| formula | space group | system | theory | remark | activation energy for Al-vacancy-mediated diffusion at equilibrium under Au-rich conditions, referenced to the most stable site [eV] | activation energy for Al-vacancy-mediated diffusion at equilibrium under Al-rich conditions, referenced to the most stable site [eV] |
|---|---|---|---|---|---|---|
| cubic AuAl2 | Fm-3m | W solute, chemical potentials bounded by the elemental phases or spontaneous vacancy formation, competing compounds not considered | r2SCAN | this method missed its lab check | 2.59 | 4.27 |